1. Zr2O [P4_2/mnm, #136], (001) surface plane, thickness t = 4.9 Å: r2SCAN+D3(BJ)-ATM vacuum work function 3.3 eV